Simulation summary

MS0 run on YCu2Ga2 [Fmmm, orthorhombic] finished: DOS within ~0.4 eV of E_F = 0.433 states/eV per atom
PBEsol run on ordered Zr0.5Ti0.5N [C2, monoclinic] finished: DOS within ~0.4 eV of E_F = 0.391 states/eV per atom
r2SCAN run on ScFeRuCP [Cmc21, orthorhombic] finished: DOS within ~0.4 eV of E_F = 0.460 states/eV per atom, energy relative to the composition-weighted average of ScFe2CP and ScRu2CP in their Cmcm forms = 15.15 meV atom⁻¹
OFR2 run on MgScRhZn [F-43m], Pt substituting for Rh, 1 in 8 finished: DOS within ~0.4 eV of E_F = 0.586 states/eV per atom
HSE06 run on Ir5In2Sn5 [I4mm, tetragonal] (remark: doubtful: the average over energy may be far from the value at the Fermi level itself, and can even change the other way) finished: DOS within ~0.4 eV of E_F = 0.329 states/eV per atom
LDA run on Y2Ru3Cu [R-3m, rhombohedral], neutral Y-on-Cu antisite (Y_{Cu}), 24-atom supercell finished: DOS within ~0.4 eV of E_F = 1.033 states/eV per atom
LDA+SOC run on Ti6TeSe [Pm-3] finished: DOS within ~0.4 eV of E_F = 1.373 states/eV per atom
r2SCAN run on BaAuP [P63/mmc, hexagonal] finished: DOS within ~0.4 eV of E_F = 0.125 states/eV per atom
vdW-DF2 run on A15 V3Ni finished: DOS within ~0.4 eV of E_F = 1.372 states/eV per atom
LDA run on Fe2Si3 [P-3m1, trigonal], Al atom occupying a Fe lattice site (Al_{Fe}), 1 of 18 replaced finished: DOS within ~0.4 eV of E_F = 0.531 states/eV per atom
PBEsol run on HfZrCS [P63mc], Br substituting for S, 1 in 8 finished: DOS within ~0.4 eV of E_F = 0.247 states/eV per atom
PBEsol run on Ag2Cu [P4/nmm, tetragonal], Pt atom occupying an Ag lattice site (Pt_{Ag}) (13-fold site), 1 of 16 replaced finished: DOS within ~0.4 eV of E_F = 0.284 states/eV per atom